Computed values

## Zr₃PbO (space group Cmcm)
Eliashberg theory (on r2SCAN's linear response, with PBEsol's spin-orbit correction) results
ξ_clean: 13.7 nm
λ⟨ω²⟩ (r2SCAN, with any SOC correction): 438 meV²
logarithmic moment ω_log of the Eliashberg spectral function at the r2SCAN level, after any spin-orbit correction: 13.7 meV

## HfTi2N3 (space group P-3m1), spin-orbit: if heavy
Eliashberg theory (on r2SCAN's linear response, with PBEsol's spin-orbit correction) results
ξ_clean: 43 nm
r2SCAN pairing gap variation over the Fermi surface, with spin-orbit correction if any: 38 %
λ⟨ω²⟩ (r2SCAN, with any SOC correction): 1140 meV²

## Sc₃SbTe₂ (space group P-3m1)
Eliashberg theory (on r2SCAN's linear response, with PBEsol's spin-orbit correction) results
ξ_clean: 484 nm
λ⟨ω²⟩ (r2SCAN, with any SOC correction): 119 meV²
logarithmic moment ω_log of the Eliashberg spectral function at the r2SCAN level, after any spin-orbit correction: 12.4 meV

## Ta₃NbW (space group I4mm), spin-orbit: if heavy
Eliashberg theory (on r2SCAN's linear response, with PBEsol's spin-orbit correction) results
ξ_clean: 83 nm
r2SCAN pairing gap variation over the Fermi surface, with spin-orbit correction if any: 35 %
λ⟨ω²⟩ (r2SCAN, with any SOC correction): 204 meV²

## TiTa₂Nb₂ (space group C2/m)
Eliashberg theory (on r2SCAN's linear response, with PBEsol's spin-orbit correction) results
ξ_clean: 7.7 nm
λ⟨ω²⟩ (r2SCAN, with any SOC correction): 393 meV²
logarithmic moment ω_log of the Eliashberg spectral function at the r2SCAN level, after any spin-orbit correction: 13.3 meV

## ZrTa₂C₃ (space group P-3m1), spin-orbit: if heavy
Eliashberg theory (on r2SCAN's linear response, with PBEsol's spin-orbit correction) results
ξ_clean: 102 nm
r2SCAN pairing gap variation over the Fermi surface, with spin-orbit correction if any: 21 %
λ⟨ω²⟩ (r2SCAN, with any SOC correction): 1245 meV²

## Ta₂Te (space group P4/nmm)
Eliashberg theory (on r2SCAN's linear response, with PBEsol's spin-orbit correction) results
ξ_clean: 24.4 nm
λ⟨ω²⟩ (r2SCAN, with any SOC correction): 165 meV²
logarithmic moment ω_log of the Eliashberg spectral function at the r2SCAN level, after any spin-orbit correction: 11.5 meV

## Ta2S (space group P4/nmm)
Eliashberg theory (on r2SCAN's linear response, with PBEsol's spin-orbit correction) results
ξ_clean: 63.5 nm
λ⟨ω²⟩ (r2SCAN, with any SOC correction): 204 meV²
logarithmic moment ω_log of the Eliashberg spectral function at the r2SCAN level, after any spin-orbit correction: 12.0 meV